We ran r2SCAN+rVV10 on orthorhombic KLiThTe$_{3}$ (Cmcm) and found that its formation energy is -1.39 eV/atom.
When hexagonal Mg(BF$_{4}$)$_{3}$ (P6$_{3}$/m) is calculated with r2SCAN+rVV10, the states at the Fermi level per eV per atom of its element (B 2p) is 0.007 and the states at the Fermi level per eV per atom of its element (F 2p) is 0.40.
We ran r2SCAN shifted to the HSE06 gap on monoclinic SrLuAgS$_{3}$ (C2/m) and found that its refractive index at 589 nm (nearly perpendicular to the bc plane) is 2.53, its refractive index at 589 nm (at 6° from c) is 2.58 and its refractive index at 589 nm (along b) is 2.60.
When tetragonal Mn$_{6}$CoNi (P4/mmm) is calculated with DFT (r2SCAN), the states at the Fermi level is 0.37 per eV per atom.